DFT results

crystal; space group; system; functional; remark; ionization potential [eV]; expt.
silicon; -; (111) face, 18.9 Å film, hydrogen-capped; DFT (PBEsol); -; 4.7; -
rhombohedral bismuth selenide; R3̄m; sheet, 1 layer; DFT-LDA; -; 6.1; -
CuO₂Zn; -; (110) film, about 8 Å thick ({110} on the underlying tetragonal axes), with Pb for the outermost Cu; optB88-vdW; doubtful: the run may have ended in a false, metastable or unconverged electronic or spin state; 4.4; -
In2NP; P3m1; (11-20) surface, 7.8 Å film; hybrid DFT (HSE06); -; 5.6; -
wurtzite magnesium telluride; P6₃mc; (101̄0) face, 11.9 Å film; DFT-LDA; -; 6.1; -
GaN₄Sc₃; I4/mmm; (100) face, 4.5 Å film; DFT (PBE); -; 3.8; -
Ga2AlSb3; Imm2; (100) surface, 8.7 Å film; HSE06@PBE; -; 4.9; -
S₃SeW₂; Pmc2₁; sheet, 2 layers; rev-vdW-DF2; doubtful; 5.7; -
In2SeS; P-3m1; sheet, 2 layers; DFT (r2SCAN); -; 6.2; -
C₂Si₂SnTa; P3m1; (112̄0) face, 6.2 Å film; DFT (PBE); -; 4.6; -
silicon ditelluride; I4̄2d; (110) face, 15.5 Å film; DFT (PBE); -; 5.4; -
Al₆As₂PSb₃; Cm; (010) face, 18.7 Å film; hybrid DFT (HSE06); -; 5.2; -
aluminum nitride; F4̄3m; (110) face, 9.3 Å film; hybrid DFT (HSE06); -; 6.5; AlN (P63mc): ionisation energy = 9.5 eV (air-exposed epitaxial film, unchanged after sputter and anneal, synchrotron ARUPS)
orthorhombic zinc germanium nitride; -; (100) face, 13.6 Å film; DFT (PBE); -; 5.2; -
scotlandite (lead sulfite); -; (010) face, 8.0 Å film; HSE06@PBE; -; 6.8; -
cubic potassium hexabromoplatinate(IV); -; (111) face, 18.3 Å film; HSE06@PBE; -; 7.0; -